{"formula": "CrVWO6", "sg": "No. 102", "xc": "r2SCAN+U", "K0 [GPa]": 228}